First-principles data

compound & space group & system & method & remark & result \\
\hline
amorphous SiO$_2$ surface at a coverage of 4.1 OH per nm² & - & Co atom (in a molecule with no bond to the surface; bonded to 5 C and Co; one of 2 alike) of intact adsorbed dicobalt hexacarbonyl tert-butylacetylene, coverage 0.69 per nm² & HSE06 ΔSCF on r2SCAN+rVV10 geometries & its lab check passed, but had no case like this; one small patch, and a learned potential made the glass; the surface is metastable, as it has a lower form; its calibration, in a metal, may not carry over; less sure for a transition metal in a compound & Co 2p3/2 core ionization energy (relative to the vacuum level of the surface with no adsorbate, calibrated using one experimental peak) 786.03 eV \\
wurtzite Al$_{0.83}$Sc$_{0.17}$N with charge-compensating vacancies on 4.17% of cation sites and 4.17% of N sites & - & stress-free, one quasi-random Al38Sc8N46 cell, uniform polarization reversal through the layered hexagonal structure & r2SCAN meta-GGA & the same calculation in r2SCAN+rVV10 missed its lab check; real films switch at far lower fields & intrinsic coercive field for forward switching, from the steepest slope of the energy path 16.5 MV/cm; intrinsic coercive field from max. dE/dP along the path, backward switching 17.3 MV/cm \\
La-Al compound LaAl & Cmcm & r2SCAN structure, axes c < b < a & DFT (PBEsol) & - & ρ₀λ product along a (constant mean free path approximation) 50.1 ×10⁻¹⁶ Ω m²; ρ₀λ product along b (constant mean free path approximation) 34.5 ×10⁻¹⁶ Ω m²; resistivity–mean free path product for transport along c, constant-λ approximation 24.2 ×10⁻¹⁶ Ω m²; ρλ product (constant mean free path, from the direction-averaged conductivity) 33.2 ×10⁻¹⁶ Ω m² \\
clean Rh(111) surface & - & reaction BuSH → SBu* + H* (by S-H scission; BuSH = butanethiol), 0.99 nm² cell & r2SCAN+rVV10 & r2SCAN+rVV10's magnetism here may be an artefact & Bader charge on the reacting Rh atom in the transition state -0.05 e; Bader charge on the reacting S atom in the transition state -0.01 e; Bader charge on the reacting H atom in the transition state 0.02 e \\
loss of one F atom from adsorbed SiHF$_3$ to the surface, forming SiHF$_2$* and F*, on Si-terminated TiSi$_2$ (C54) (111) & - & - & rev-vdW-DF2 & not checked against measurements; a pose with a barely broken bond is lower & reaction energy E$_{rxn}$, non-interacting separate adsorbates 0.08 eV \\
single H adatom on a freestanding 1T-PtSe$_2$ monolayer & - & - & rev-vdW-DF2 & - & ground-state charge for electron chemical potential at midgap 0.00 e \\
gaseous MoCl5(NHMe) & - & name: pentachloro(methylamido)molybdenum & ωB97X-D3(BJ) & - & Mo Hirshfeld charge 0.73 e; lowest Cl Hirshfeld atomic charge -0.19 e; highest Hirshfeld charge on any Cl atom -0.11 e; Hirshfeld charge on the methylamido ligand 0.06 e \\
a free-standing (111) film of 5 cation layers cut from polar orthorhombic (Pca21) ZrO2 & - & polar axis c, 1×2 cell, with 3 × (OH⁻ added on the positive face and H⁺ added on the negative face) per 92 Å² cell & one-shot HSE06 on r2SCAN+rVV10 orbitals and geometries & not checked against measurements; sensitive to the arrangement of H; the k-mesh can miss a band edge & E$_{ea}$ relative to the bulk conduction-band edge (positively polarised face) 1.70 eV; EA (bulk band edge, negative polar face) 1.03 eV \\
amorphous-phase In$_2$O$_3$ & - & O atom (bonded to 4 In; 3.86 Å from the defect) at an O vacancy holding one H (charge -1; as H on metal; the missing O was bonded to 3 In; nearest metals In at 2.1 Å, In at 2.4 Å, In at 2.5 Å, In at 3.2 Å and In at 3.6 Å) & LAK on r2SCAN geometries & such values missed their lab check; a learned potential made the glass; it may ionize in a larger cell; metals trap two of the electrons, and in HSE06 such forms are almost never as stable as charge +1; includes a lasting rearrangement of the glass & C_Q (e²qQ/h) of ¹⁷O 2.41 MHz \\
clean Ir(111) surface & - & surface Ir atom (bonded to H and 9 Ir; level with the adsorbate-free surface's top heavy atom; one of 4 alike) beside reacted GeH4 (split into GeH (on Ir) and 3 × H (on Ir)), coverage 0.98 per nm² & PBEsol ΔSCF on r2SCAN+rVV10 geometries & its lab check passed, but had no case like this; other products may be lower & Ir 4f7/2 binding energy (referenced to the Fermi level, calibrated to one measured line) 60.37 eV; XPS chemical shift of Ir 4f7/2 from the substrate component -0.43 eV \\
clean Mo(110) surface versus an a-SiO$_2$ surface with 4.1 OH groups per nm² & - & initial uptake of MoCl5 after the inhibitor benzenethiol (100 Pa; a layer with a one-molecule gap in each cell wherever it stays), precursor at 10 Pa & transition-state theory on rev-vdW-DF2//r2SCAN+rVV10 (no better than guessing on published processes) & this method missed its lab check on sticking probabilities; first steps on ideal surfaces, not a film's selectivity; one patch of a glass that a learned potential made; the slab has a lower form; this approach missed its lab check on selectivity; uptake on Mo(110) may be too high; uptake on SiO2 may be too low & log10 of the uptake rate ratio of Mo(110) to SiO$_2$ at 250 °C 2.0; log10 of the uptake rate ratio of Mo(110) to SiO$_2$ at 400 °C 2.5; log10 of the uptake rate ratio of Mo(110) to SiO$_2$ at 550 °C 2.8 \\
aqueous equilibrium [Cu(C6H5O7)(H2O)3]⁻ ⇌ [Cu(C6H5O7)(OH)(H2O)]²⁻ + H2O + H⁺ & - & ligand, in any protonation state: citrate & PBE0-D3(BJ)/SMD//B3LYP-D4 with 12 explicit outer waters & the same calculation in ωB97M-V/SMD missed its lab check; the method's mean absolute error on like measurements is 2.2 log units & pKa (25 °C) 9.4 \\
ML AlS (GaSe prototype) atop polar ML α-In$_2$Se$_3$ & - & 2×2 on √3×√3 cells, rotated by 30°, the polar layer strained to fit, the polar layer's dipole away from GaSe-type AlS, which lies on its sixfold side & HSE06 on r2SCAN+rVV10 geometries & not checked against measurements & calculated band gap 1.17 eV \\
m-Hf$_{0.5}$Zr$_{0.5}$O$_2$ (111) slab in vacuum (P21/c, 5 cation layers) & - & Hf and Zr in alternate planes, with 4 × (O added as a peroxide) on each face per 49 Å² cell & r2SCAN+rVV10 & not checked against measurements & average M–O_3c bond length at the lower-vacuum-level surface 2.06 Å; mean Bader charge on O atoms coordinated by 3 cations on the lower-vacuum-level face -1.28 e; average M–O_4c bond length at the lower-vacuum-level surface 2.24 Å; mean Bader charge on O atoms coordinated by 4 cations on the lower-vacuum-level face -1.34 e; mean bond length of peroxide O bound to 1 cation (at the face with the lower vacuum level) 2.05 Å; mean Bader charge of peroxide O bound to 1 cation (at the face with the lower vacuum level) -0.56 e \\
bare NiAl(110) surface & - & C atom (bonded to 2 O and C) of intact adsorbed acetic acid, coverage 1.08 per nm² & r2SCAN on r2SCAN+rVV10 geometries & at best metastable, as a reacted form is lower & ground-state QTAIM charge of C 1.60 e; final-state Bader charge of C, including the core-hole charge 0.34 e; screening electrons gained by the adsorbate with the core hole (Bader count, which overstates charge transfer) 1.04 \\
amorphous In-Ga-Zn-O (In:Ga:Zn = 2:1:1) & - & 11 O atoms (those within 4 Å of the defect) at an O vacancy (charge +2; the missing O was bonded to 3 In and 1 Zn; nearest metals Zn at 2.1 Å, In at 2.2 Å, In at 2.8 Å, In at 2.9 Å and Ga at 3.1 Å) & r2SCAN meta-GGA & not checked against measurements; a learned potential made the glass; includes a lasting rearrangement of the glass; without the cell's charged background, about 0.2 eV higher per unit of positive charge & average initial-state O 1s core-level binding energy shift relative to the same atoms in the defect-free structure 0.13 eV \\